DFT results

the gas-phase electron–GaH3(C2H4) collision process yielding the GaH2(C2H4)⁺ fragment ion, a neutral H atom and 2 free electrons was studied in ωB97M-V//ωB97X-D3(BJ) (remark: not checked against measurements), where its 0 K thermochemical threshold energy equals 9.50 eV.